Simulation summary

Sr2PtPd [Fm-3m] | DFT-PBEsol (remark: doubtful) | mean Fermi velocity: 4.416 10⁵ m/s
RuMoV₂ [Fm3̄m] | optB86b-vdW (remark: doubtful) | mean Fermi velocity: 2.988 10⁵ m/s
RhYC₂ [Amm2], uniaxial strain ∥ [010]: +2%, transverse dimensions constant | DFT-r2SCAN (remark: doubtful) | mean Fermi velocity: 3.685 10⁵ m/s
ZrZnAl2 [P4/mmm] | SCAN (remark: doubtful) | mean Fermi velocity: 8.382 10⁵ m/s
Ag₂Pd [P3̄m1] | DFT-r2SCAN (remark: doubtful) | mean Fermi velocity: 8.354 10⁵ m/s
Ag₃Si [Cmmm] | DFT-r2SCAN (remark: doubtful) | mean Fermi velocity: 9.518 10⁵ m/s
Pt₃Rh [P4/mmm] | r²SCAN+SOC (remark: doubtful) | mean Fermi velocity: 2.938 10⁵ m/s
ZnNiRhSc [F4̄3m] | DFT-PBEsol | mean Fermi velocity: 3.425 10⁵ m/s | shear modulus (Hill average): 36.93 GPa | Young's modulus (Hill average): 102.7 GPa | elastic constant C11: 171.1 GPa | elastic constant C12: 148.8 GPa | elastic constant C44: 77.42 GPa
Rh3Cu [P4/mmm] | HSE03 (remark: doubtful) | mean Fermi velocity: 5.227 10⁵ m/s
AlMn₂Ge [I4mm], uniaxial strain ∥ [110]: +2%, transverse dimensions constant | optPBE-vdW | mean Fermi velocity: 1.798 10⁵ m/s | energy relative to the unstrained cell: 4.238 meV/atom | uniaxial stress, positive in tension: 5.045 GPa
GaOsSr₂ [R3m] | vdW-DF-cx (remark: doubtful) | mean Fermi velocity: 3.362 10⁵ m/s
AgCdSn [I4mm] | BEEF-vdW (remark: doubtful) | mean Fermi velocity: 10.63 10⁵ m/s
SnAu₂Mg [P4/mmm] | rSCAN (remark: doubtful) | mean Fermi velocity: 11.94 10⁵ m/s
InAg [Cmcm] | DFT-PBEsol (remark: doubtful) | mean Fermi velocity: 10.55 10⁵ m/s
VPt3 [Pm-3m], -2% uniaxial strain along [111] | LAK (remark: doubtful) | mean Fermi velocity: 3.161 10⁵ m/s
B2 FeSi, (110) in-plane biaxial strain of +2% | TM (remark: doubtful) | mean Fermi velocity: 1.473 10⁵ m/s